Calculated properties

Ti₂AlC [P6₃/mmc], Zr-for-Al substitution
functional: RPBE on r2SCAN geometries
remark: not checked against measurements
solution energy (against bulk Zr and bulk Al): 1.29 eV

diamond (carbon), C self-interstitial paired with Al at a substitutional site, charge -2, spin 1/2, about Cs symmetry, nucleus: C with 4 C at 1.39 to 1.55 Å, 1.39 Å from the atom with the most spin
functional: DFT-HSE06
principal ¹³C hyperfine value (smallest in size): -21.4 MHz
principal ¹³C hyperfine value (middle in size): -21.8 MHz
principal ¹³C hyperfine value (largest in size): -26.6 MHz
core-polarization part of the isotropic ¹³C hyperfine coupling: 2.96 MHz

wurtzite gallium(III) nitride [P6₃mc], Cu-for-Ga substitution, q = -2
functional: DFT-r2SCAN
Bader charge of N (one atom 2.0 Å from the defect's centre): -1.59 e
Bader charge of N (mean over 3 atoms 2.1 Å from the defect's centre): -1.59 e
Bader charge of Ga (mean over 5 atoms 3.1 Å from the defect's centre): 1.61 e
Bader charge of Ga (mean over 6 atoms 3.2 Å from the defect's centre): 1.61 e

zinc blende gallium(III) arsenide, Ti-for-Ga substitution, charge -1, spin 1, about Td symmetry, nucleus: Ga with 4 As at 2.42 to 2.47 Å, 4.03 Å from the atom with the most spin, mean of 12 alike
functional: PBEsol on HSE06 geometries
net spin on the atom (in its Voronoi cell): 0.014 electrons

boron nitride [F4̄3m], N primary knock-on atom (PKA), 184-atom simulation box at 0 K, 4 bonded B neighbours, impulse along [0.75 0.4 1] at 54° to the direction towards one of them, N atom 2.4 Å forward along the recoil axis and 0.9 Å off it
functional: r2SCAN molecular dynamics
farthest excursion of the struck atom (after a recoil of 11.9 eV): 0.99 Å
farthest excursion of the struck atom (after a recoil of 17.2 eV): 1.25 Å
farthest excursion of the struck atom (after a recoil of 20.6 eV): 1.42 Å
farthest excursion of the struck atom (after a recoil of 24.8 eV): 2.44 Å
farthest excursion of the struck atom (after a recoil of 29.7 eV): 2.63 Å
farthest excursion of the struck atom (after a recoil of 32.6 eV): 2.77 Å

gas-phase oxidative addition RhCp + SiHCl3 → RhH(SiCl3)Cp
functional: ωB97X-D3(BJ)
Hirshfeld charge on the Rh in the first reactant: 0.23 e
Si-H distance (reacting bond in the second reactant): 1.47 Å
Si-H Mayer bond order (reacting bond in the second reactant): 0.94
Hirshfeld charge on the Si in the second reactant: 0.35 e

excess Zr atom in non-crystalline HfO₂, ground-state site in each structural model, averaged over models
functional: r2SCAN+rVV10 on r2SCAN geometries
remark: not checked against measurements; a learned potential made the glass; charge or spin leaves the guest in some cells
transition level above valence band (+4/+3): 3.18 eV
transition level above valence band (+1/0): 3.86 eV

a-GaZnO (Ga:Zn = 1:1), O atom (bonded to 3 Ga; 3.00 Å from the defect) at an O vacancy (charge 0; the missing O was bonded to 2 Ga and 1 Zn; nearest metals Ga at 1.5 Å, Ga at 1.6 Å, Zn at 2.3 Å, Zn at 3.3 Å and Ga at 3.6 Å)
functional: LAK on r2SCAN geometries
remark: such values missed their lab check; a learned potential made the glass
quadrupole coupling C_Q of ¹⁷O: 5.49 MHz

amorphous InGaZnO4, hydroxyl's O at interstitial H (charge -1; with two electrons trapped on metals)
functional: HSE06 ΔSCF on r2SCAN geometries
remark: a learned potential made the glass; some sites may ionize in a larger cell; some sites aren't minima in HSE06; most sites include a lasting rearrangement of the glass; most sites are probably less stable than at charge +1
scatter (1σ) of the core-level O 1s binding-energy shift (over 64 sites): 0.48 eV

ZrI₄* → ZrI₃* + I* over the clean Al-terminated D023-ZrAl₃(110) surface
functional: harmonic transition-state theory on RPBE//rev-vdW-DF2
log10 of the forward rate constant in s⁻¹ (200 °C): 8.3
log10 of the forward rate constant in s⁻¹ (300 °C): 9.1
log10 of the forward rate constant in s⁻¹ (400 °C): 9.7
log10 of the backward rate constant in s⁻¹ (300 °C, per site at unit coverages): 7.2
log10 of the reaction probability per collision from the gas (300 °C): 0.0

clean Au(111) single-crystal surface, ordered monolayer of the sulfonic acid C6H6O3S (R-SO3H → RSO3* + ½ H2, R = phenyl), molecules packed at 4.58 per nm², 2 to a cell
functional: optB88-vdW on rev-vdW-DF2 geometries
remark: not checked against measurements; without the herringbone reconstruction
reaction energy per molecule (from the uncoated surface and the gas, negative if favourable): -0.75 eV

dissociation of adsorbed Ni(CH₂CHCH₂)₂ into adsorbed Ni(CH₂CHCH₂)(CH₂CHCH) and H on the I-covered, Si-terminated NiSi₂(111) surface (5.2 I nm⁻²), cell cross-section 1.15 nm^2
functional: harmonic transition-state theory on r2SCAN+rVV10//rev-vdW-DF2
remark: the same calculation in rev-vdW-DF2 missed its lab check on clean surfaces' barriers; may be too fast, as any rise to the separated fragments isn't counted
log10 of the forward rate constant in s⁻¹ (200 °C): 5.7
log10 of the forward rate constant in s⁻¹ (300 °C): 6.9
log10 of the forward rate constant in s⁻¹ (400 °C): 7.9
log10 of the reaction probability per collision from the gas (300 °C, if the layer doesn't block it): 0.0

a-InGaO (In:Ga = 3:1), In atom (with a share of the trapped electrons; neighbours O at 2.04, 2.10, 2.12, 2.24 and 2.37 Å; nearest metal Ga at 3.12 Å; 2.25 Å from the defect) at an O vacancy (charge 0; the missing O was bonded to 2 In and 2 Ga; nearest metals Ga at 1.7 Å, In at 2.3 Å, Ga at 2.4 Å, In at 2.5 Å and Ga at 3.5 Å)
functional: DFT-r2SCAN
remark: not checked against measurements; a learned potential made the glass; the structure isn't a minimum in HSE06; it may ionize in a larger cell; with the core hole its sign may differ
initial-state In 1s binding-energy shift (relative to its element's mean in the defect-free film): 0.31 eV
initial-state In 1s binding-energy shift (relative to the same atom without the defect): 0.54 eV

thermal ALD of Mo₅Si₃ on Si-terminated Mo₅Si₃(110) using MoBr₄ and then SiH₄, doses: 10 Pa for 2 s then 100 Pa for 10 s, with 5 s purges
functional: a mean-field microkinetic model on r2SCAN+rVV10//rev-vdW-DF2 (worse than guessing on published processes)
remark: this model missed its lab check; growth from the precursor alone may be false; some by-products' volatility is assumed; no growth of Mo5Si3; that may be false, as this functional puts deposition too far uphill
net Mo growth per cycle (100 °C): 0.00 atoms/nm²
net Si growth per cycle (100 °C): 0.00 atoms/nm²
net Mo growth per cycle (200 °C): 0.00 atoms/nm²
net Si growth per cycle (200 °C): 0.00 atoms/nm²
net Mo growth per cycle (300 °C): 0.00 atoms/nm²
net Si growth per cycle (300 °C): 0.00 atoms/nm²

intermediate of the gas-phase ligand exchange Ir(acac)(cod) + AlCl3 → Ir(cod)Cl + Al(acac)Cl2, singlet, with both the old and the new bonds; acac: acetylacetonate, cod: 1,5-cyclooctadiene
functional: ωB97X-D3(BJ)
Al-O distance (bond that the reaction forms): 1.88 Å
Al-O Mayer bond order (bond that the reaction forms): 1.23

second intermediate in the aqueous cleavage of the Si-N bond of Si(SiH3)2(NH2)-NHSiH3 (a cluster model of silicon-rich nitride) by water, 3 further explicit waters, in pure water, associative path; at this point: adduct
functional: ωB97M-V/SMD//B3LYP-D4
Si-N Wiberg bond order (bond to the leaving group): 0.36
intrinsic atomic orbital charge on the central Si: 0.94 e
intrinsic atomic orbital charge on the leaving N: -0.95 e
Si-O Wiberg bond order (new bond): 0.79

non-crystalline In–Ga–Zn oxide with [In]:[Ga]:[Zn] = 5:1:3, H atom (neighbours In at 1.80 Å (which has 4 O), In at 1.99 Å (5 O); nearest O at 2.65 and 2.69 Å) at an O vacancy holding two H (charge 0; as two H on metals; the missing O was bonded to 2 In, 1 Ga and 1 Zn; nearest metals Zn at 2.1 Å, Ga at 2.1 Å, In at 2.2 Å, In at 2.3 Å and In at 3.4 Å)
functional: LAK on r2SCAN geometries
remark: such values missed their lab check, which had only other elements; a learned potential made the glass
quadrupole coupling C_Q of ²H: 0.078 MHz
field-gradient asymmetry η: 0.07

an O vacancy near the interface of amorphous SiO2 on monolayer MoS2, 4.1 Å into the amorphous SiO2 from interface 1, at a site bonded to 2 Si
functional: HSE06+D3(BJ)
remark: one site in one model; one charge is only metastable; includes a wider rearrangement of the stack; this method missed its lab check
transition level above valence band of monolayer MoS2 (+2/0): -0.43 eV
transition level below conduction band of monolayer MoS2 (+2/0): 2.55 eV
transition level above valence band of amorphous SiO2 (+2/0): 2.29 eV
transition level below conduction band of amorphous SiO2 (+2/0): 5.18 eV

otherwise H-covered Si(110), band of the antisymmetric Ga-C stretch of CH3 bonded to Ga (one mode per cell) at the reacting site after the step Ga(CH3)3(g) → Ga(CH3)2* + CH3* (at two bonded surface atoms (bare Si and bare Si)), 1.3 nm² cell
functional: rev-vdW-DF2
remark: not checked against measurements; the product may have lower forms
infrared intensity (per cell, field normal to the surface): 0.1 km/mol

product complex of the gas-phase silylation Ta((CH3)3CN)(N(CH3)2)3 + SiHCl3 → Ta((CH3)3CN)(N(CH3)2)2(SiCl3) + HN(CH3)2, spin singlet
functional: PBE0-D3(BJ)//ωB97X-D3(BJ)
remark: not checked against measurements
enthalpy at 298 K relative to the separated reactants: -53.5 kJ/mol

aqueous cleavage of the Ge-O bond of Ge(GeH3)2(OH)-OGeH3 (a cluster model of germanium's native oxide) by acid hydrolysis with H3O⁺, explicit solvation by 3 further H2O, 1 mol dm⁻³ etchant, by an associative mechanism
functional: r2SCAN-D4/SMD//B3LYP-D4
remark: this method missed its lab check; the change with temperature is unreliable
log10 of the Eyring rate per bond in s⁻¹ (80 °C, 1 mol/L of etchant): 5.9
log10 of the Eyring rate per bond in s⁻¹ (160 °C, 1 mol/L of etchant): 5.4

beryllia [P6₃mc], (0001)-oriented surface, 21.9 Å WZ slab, stepped termination (2D cell 5.39 Å, 5.39 Å, 60°), Be site 0.94 Å inward of one face's outermost atom
functional: DFT-r2SCAN
remark: may depend on the slab's thickness
Bader charge: 1.76 e
shortest Be-O distance: 1.694 Å

reaction CH3OH* → CH3* + OH* on Ru(10-15) precovered with 1.2 dmpd per nm², 1.69 nm² cell, dmpd: 2,4-dimethylpentadienyl
functional: r2SCAN+rVV10//rev-vdW-DF2
remark: not checked against measurements
reaction energy (each species adsorbed separately): -1.25 eV

galena (PbS) [Fm-3m], P on Pb's site
functional: r2SCAN+rVV10
Bader charge of the P atom (defect charge +1): 0.87 e